formula & space group & method & result \\
\hline
EuPdP & P63/mmc & r2SCAN meta-GGA & rms displacement along one axis at 298 K (Eu) 0.090 Å; rms displacement along one axis at 298 K (Pd) 0.088 Å; rms displacement along one axis at 298 K (P) 0.093 Å \\
ZnCrTiS4 & Imma, no. 74 & r2SCAN meta-GGA & rms displacement along one axis at 298 K (Zn) 0.095 Å; rms displacement along one axis at 298 K (Cr) 0.081 Å; rms displacement along one axis at 298 K (Ti) 0.089 Å; rms displacement along one axis at 298 K (S) 0.085 Å \\
V6Si5 & Ibam, no. 72 & r2SCAN meta-GGA & rms displacement along one axis at 298 K (V) 0.060 Å; rms displacement along one axis at 298 K (Si) 0.064 Å \\
spinel zinc gallate & - & r2SCAN meta-GGA & rms displacement along one axis at 298 K (Zn) 0.069 Å; rms displacement along one axis at 298 K (Ga) 0.062 Å; rms displacement along one axis at 298 K (O) 0.067 Å \\
lepidocrocite (iron oxyhydroxide) & Cmc2_1, no. 36 & r2SCAN+U+rVV10 & rms displacement along one axis at 298 K (Fe) 0.072 Å; rms displacement along one axis at 298 K (O) 0.081 Å; rms displacement along one axis at 298 K (H) 0.138 Å \\
GeAsTe3 & P-31m & r2SCAN+rVV10 & rms displacement along one axis at 298 K (Ge) 0.133 Å; rms displacement along one axis at 298 K (As) 0.164 Å; rms displacement along one axis at 298 K (Te) 0.138 Å \\
Ca2InN & Cmcm, no. 63 & r2SCAN meta-GGA & rms displacement along one axis at 298 K (Ca) 0.089 Å; rms displacement along one axis at 298 K (In) 0.146 Å; rms displacement along one axis at 298 K (N) 0.091 Å \\
lanthanum oxysulfate & C2/c, no. 15 & r2SCAN meta-GGA & rms displacement along one axis at 298 K (La) 0.077 Å; rms displacement along one axis at 298 K (S) 0.080 Å; rms displacement along one axis at 298 K (O) 0.103 Å \\
ZnIr2Se4 & Fd-3m, no. 227 & r2SCAN meta-GGA & rms displacement along one axis at 298 K (Zn) 0.095 Å; rms displacement along one axis at 298 K (Ir) 0.062 Å; rms displacement along one axis at 298 K (Se) 0.070 Å \\
Ca2HfO4 & Pbca, no. 61 & r2SCAN meta-GGA & rms displacement along one axis at 298 K (Ca) 0.083 Å; rms displacement along one axis at 298 K (Hf) 0.061 Å; rms displacement along one axis at 298 K (O) 0.086 Å \\
CaYBiSe4 & P2/m, no. 10 & r2SCAN+rVV10 & rms displacement along one axis at 298 K (Ca) 0.103 Å; rms displacement along one axis at 298 K (Y) 0.092 Å; rms displacement along one axis at 298 K (Bi) 0.105 Å; rms displacement along one axis at 298 K (Se) 0.098 Å \\
Ho2HgO4 & C2/m & r2SCAN meta-GGA & rms displacement along one axis at 298 K (Ho) 0.066 Å; rms displacement along one axis at 298 K (Hg) 0.086 Å; rms displacement along one axis at 298 K (O) 0.081 Å \\
Sr6GaN5 & P63/mcm & r2SCAN meta-GGA & rms displacement along one axis at 298 K (Sr) 0.095 Å; rms displacement along one axis at 298 K (Ga) 0.079 Å; rms displacement along one axis at 298 K (N) 0.103 Å \\
RbEu2Br5 & I4/mcm, no. 140 & r2SCAN+rVV10 & rms displacement along one axis at 298 K (Rb) 0.159 Å; rms displacement along one axis at 298 K (Eu) 0.124 Å; rms displacement along one axis at 298 K (Br) 0.134 Å \\
DyWB4 & Pbam & r2SCAN meta-GGA & rms displacement along one axis at 298 K (Dy) 0.051 Å; rms displacement along one axis at 298 K (W) 0.041 Å; rms displacement along one axis at 298 K (B) 0.060 Å \\
SrAlO(BO3) & Pccn & r2SCAN meta-GGA & rms displacement along one axis at 298 K (Sr) 0.098 Å; rms displacement along one axis at 298 K (Al) 0.082 Å; rms displacement along one axis at 298 K (B) 0.088 Å; rms displacement along one axis at 298 K (O) 0.104 Å \\
SrNiC2 & Amm2 & r2SCAN meta-GGA & rms displacement along one axis at 298 K (Sr) 0.076 Å; rms displacement along one axis at 298 K (Ni) 0.070 Å; rms displacement along one axis at 298 K (C) 0.078 Å \\
Ca2ScVO6 & P2_1/c, no. 14 & r2SCAN meta-GGA & rms displacement along one axis at 298 K (Ca) 0.088 Å; rms displacement along one axis at 298 K (Sc) 0.067 Å; rms displacement along one axis at 298 K (V) 0.070 Å; rms displacement along one axis at 298 K (O) 0.081 Å \\
CsMgH3 & R-3m, no. 166 & r2SCAN meta-GGA & rms displacement along one axis at 298 K (Cs) 0.128 Å; rms displacement along one axis at 298 K (Mg) 0.110 Å; rms displacement along one axis at 298 K (H) 0.169 Å \\
MoSBr & F-43m, no. 216 & r2SCAN meta-GGA & rms displacement along one axis at 298 K (Mo) 0.070 Å; rms displacement along one axis at 298 K (S) 0.083 Å; rms displacement along one axis at 298 K (Br) 0.086 Å \\
aluminogermanate sodalite Na4Al3Ge3O12I & - & r2SCAN meta-GGA & rms displacement along one axis at 298 K (Na) 0.139 Å; rms displacement along one axis at 298 K (Al) 0.084 Å; rms displacement along one axis at 298 K (Ge) 0.082 Å; rms displacement along one axis at 298 K (O) 0.111 Å; rms displacement along one axis at 298 K (I) 0.176 Å \\
Zn8TeSe7 & F-43m & r2SCAN meta-GGA & rms displacement along one axis at 298 K (Zn) 0.115 Å; rms displacement along one axis at 298 K (Te) 0.099 Å; rms displacement along one axis at 298 K (Se) 0.098 Å \\
Sr2Mn2OSe2F2 & I4/mmm & r2SCAN meta-GGA & rms displacement along one axis at 298 K (Sr) 0.102 Å; rms displacement along one axis at 298 K (Mn) 0.115 Å; rms displacement along one axis at 298 K (O) 0.141 Å; rms displacement along one axis at 298 K (Se) 0.097 Å; rms displacement along one axis at 298 K (F) 0.104 Å \\
MgGeSb2 & I-42d, no. 122 & r2SCAN+rVV10 & rms displacement along one axis at 298 K (Mg) 0.142 Å; rms displacement along one axis at 298 K (Ge) 0.117 Å; rms displacement along one axis at 298 K (Sb) 0.122 Å \\